DFT results

NiIr3Si2 (nickel iridium silicide) [P-4m2], (210) surface, treated as non-magnetic; r²SCAN; specific surface energy: 2.28 J/m2
Ba6PdCu [P-31c], (10-10) surface; r²SCAN; specific surface energy: 0.36 J/m2
K3NaO (potassium sodium oxide) [Pm-3m], (111) surface; r²SCAN; specific surface energy: 0.02 J/m2
Hf2Sb [I4/mmm], (112) surface; GGA-PBEsol; specific surface energy: 1.49 J/m2
Zn3Ta4O13 (zinc tantalum oxide) [P-1], (103) surface; r²SCAN; specific surface energy: 1.16 J/m2
Bi2Ti2O7 (bismuth pyrotitanate) [Ima2], (001) surface; r²SCAN; specific surface energy: 0.84 J/m2
Sc-Rh-Ga compound Sc2Rh3Ga9 [C2/c], (310) surface; r²SCAN; specific surface energy: 1.57 J/m2
NbIrSi (niobium iridium silicide) [F-43m], (331) surface; r²SCAN (remark: may be polar); specific surface energy: 2.57 J/m2
HfRe [Pm-3m], (110) surface; r²SCAN; specific surface energy: 2.74 J/m2
Ge3P2Se3 [R3m], (11-20) surface; r2SCAN+D4; specific surface energy: 0.29 J/m2
BiIn3Te4 (bismuth indium telluride) [I4/mmm], (101) surface; r2SCAN+rVV10; specific surface energy: 0.41 J/m2
Gd3AlS6 (gadolinium aluminum sulfide) [Cmc21], (221) surface; r²SCAN; specific surface energy: 0.62 J/m2
Ba3Sr3Sc2Ir2O12 [R32], (12-32) surface; r²SCAN; specific surface energy: 1.19 J/m2
Zr4Mn3Fe3CoRu [P3m1], (10-10) surface; r²SCAN; specific surface energy: 2.02 J/m2
Ag2Zn3SiO6 [P31m], (2-1-12) surface; r²SCAN (remark: may be polar); specific surface energy: 0.89 J/m2
Sr-Pd-Au compound Sr2Pd2Au15 [R-3m], (12-32) surface; r²SCAN; specific surface energy: 0.93 J/m2
Ni6Cr2O9 [P-31m], (2-1-12) surface; r²SCAN; specific surface energy: 1.19 J/m2
Mn2FeRh4Sn [Pmmn], (001) surface; r²SCAN; specific surface energy: 1.56 J/m2
Er-Rh-Be compound ErRh3Be2 [Imma], (010) surface; GGA-PBEsol; specific surface energy: 2.09 J/m2
Bi2O3 (bismuth trioxide) [Pbcn], (210) surface; r²SCAN; specific surface energy: 0.36 J/m2
Ti3BO [Pmn21], (010) surface; GGA-PBEsol; specific surface energy: 2.18 J/m2
Ta4BeB7 (tantalum beryllium boride) [P63/mmc], (11-22) surface; r²SCAN; specific surface energy: 2.26 J/m2
HfZr2WC4 (hafnium zirconium tungsten carbide) [P63/mmc], (10-11) surface; r²SCAN; specific surface energy: 2.80 J/m2
AsTe5 [Cmmm], (130) surface; r2SCAN+rVV10; specific surface energy: 0.27 J/m2
Co3Si [Fm-3m], (110) surface; r²SCAN; specific surface energy: 2.06 J/m2
Ti4WGe5Sb5 [Fmmm], (101) surface; r²SCAN; specific surface energy: 0.92 J/m2
Zn23Cr7TiSnN32 [Cm], (011) surface, no spin; r²SCAN; specific surface energy: 1.09 J/m2
tetragonal diiron boride [I4/mcm], (110) surface; r²SCAN; specific surface energy: 3.05 J/m2
SiTe2 (silicon ditelluride) [P-3m1], (0001) surface; vdW-DF-cx; specific surface energy: 0.19 J/m2
W-Re-Pt compound WRePt2 [Pmm2], (001) surface; r²SCAN; specific surface energy: 2.46 J/m2
InSe [Pnnm], (110) surface; r2SCAN+rVV10; specific surface energy: 0.56 J/m2
Sc7ZrV7O28(CO4) [Fmm2], (010) surface; r²SCAN; specific surface energy: 0.64 J/m2